clean (110) facet of W, reaction Y(MeCp)3 → C18H20Y* + H* (by C-H scission; Y(MeCp)3 = tris(methylcyclopentadienyl)yttrium) at a full inhibitor layer of (dimethylamino)trimethylsilane (bound by SiMe3(NMe2) → SiC5H14N* + ½ H2; 2.0 per nm²), surface cell area 1.48 nm² | rev-vdW-DF2//r²SCAN+rVV10 (remark: not checked against measurements; the inhibitors move aside, over an unknown barrier) | TS energy relative to separated reactants 0.70 eV | reaction barrier from the adsorbed state 1.37 eV | shift of the transition-state energy by the inhibitor, inhibited less uninhibited surface, each at its best site 3.91 eV | ΔE_rxn (separated reactants → adsorbed products) -0.08 eV
non-crystalline HfO2 with 6.7 surface OH groups per square nanometer, reaction HfCl4 → HfCl3* + Cl* at a full inhibitor layer of HCOOH (bound by HCOOH + OH* → CHO2* + H2O; 6.7 per nm²), 1.19 nm² slab cell, gas phase at 10 Pa | transition-state theory on ωB97M-V//r²SCAN+rVV10 (remark: not checked against measurements; from a constrained structure, not a true saddle; one patch of a glass that a learned potential made; other bonds change too; the product can fall back, so it assumes a further step that takes 1 s; with estimated vibrations) | log10 of net reaction events per site per second at 150 °C, disregarding competing reactions -12.6 | log10 of net reaction events per site per second at 250 °C, disregarding competing reactions -12.4 | log10 of net reaction events per site per second at 350 °C, disregarding competing reactions -12.5
clean (100)-oriented TiN surface, reaction Ir(acac)3 → IrC5H7O2* + C5H7O2* + C5H7O2* (in which further bonds part too; Ir(acac)3 = tris(acetylacetonato)iridium), surface cell area 1.78 nm² | rev-vdW-DF2//r²SCAN+rVV10 (remark: not checked against measurements; other bonds change too) | reaction energy to the adsorbed products relative to the separated reactants (annealed surface) -4.76 eV
clean (0001) facet of Ru, H2O adsorbed on a full inhibitor layer of methanethiol (bound by MeSH → CH3S* + ½ H2; 6.3 per nm²), 1.57 nm² slab cell, gas phase at 10 Pa | transition-state theory on optB88-vdW//r²SCAN+rVV10 (remark: r2SCAN+rVV10 missed its lab check on layers' densities and losses) | log10 of the equilibrium site occupancy (fraction of sites) by the intact molecule at 250 °C, neglecting reactions -7.1
dehydrated surface of amorphous SiO2 bearing strained, exposed Si centers and 1.4 free OH groups per square nanometer, reaction O-[C3H9Si]* + HfCl4 → O-HfCl3* + [C3H9Si]Cl at a full inhibitor layer of (dimethylamino)trimethylsilane (bound by SiMe3(NMe2) → SiC3H9* + C2H6N*; 0.7 per nm²), 1.45 nm² slab cell, gas phase at 10 Pa | transition-state theory on rev-vdW-DF2//r²SCAN+rVV10 (remark: not checked against measurements; one patch of a glass that a learned potential made; the slab has a lower form; with estimated vibrations) | log10 of net reaction events per site per second at 150 °C, disregarding competing reactions -17.9 | log10 of net reaction events per site per second at 250 °C, disregarding competing reactions -14.7 | log10 of net reaction events per site per second at 350 °C, disregarding competing reactions -12.5
clean (110) facet of Cu, reaction [C6H5N]H* + Hf(NMe2)4 → [C6H5N]Hf(NMe2)3* + HNMe2 (Hf(NMe2)4 = tetrakis(dimethylamido)hafnium) at a full inhibitor layer of aniline (bound by aniline → C6H6N* + ½ H2; 3.7 per nm²), less one molecule per cell,, 1.08 nm² slab cell, gas phase at 10 Pa | transition-state theory on rev-vdW-DF2//r²SCAN+rVV10 (remark: not checked against measurements; with estimated vibrations) | log10 of net reaction events per site per second at 150 °C, disregarding competing reactions -2.6 | log10 of net reaction events per site per second at 250 °C, disregarding competing reactions -3.2 | log10 of net reaction events per site per second at 350 °C, disregarding competing reactions -3.5